tetragonal strontium tungsten oxide (SrWO4) (P4/nbm), Li-for-Sr substitution / r2SCAN with HSE06 band edges / transition level above valence band (0/-1) 1.49 eV / transition level below conduction band (0/-1) 3.85 eV
stannite-type copper magnesium tin sulfide, Sb-for-Sn substitution / r2SCAN with HSE06 band edges / transition level above valence band (+1/0) 0.79 eV / transition level below conduction band (+1/0) 0.69 eV / transition level above valence band (0/-1) 1.31 eV / transition level below conduction band (0/-1) 0.17 eV